Simulation summary

| Crystal | Space group | Case | Method | Remark | Surface energy [J/m2] |
|---|---|---|---|---|---|
| triclinic copper monofluorophosphate (CuPO3F) | P-1, No. 2 | (010)-oriented surface, half a plane of O termination above CuO, F, P, O, half a plane of O and F | r2SCAN meta-GGA | - | 0.29 |
| orthorhombic calcium copper oxide CaCuO2(001) surface | Cmmm, No. 65 | half a plane of Ca termination above CuO2 | r2SCAN meta-GGA | The ionisation energy lies outside the usual range, so it may be wrong | 1.05 |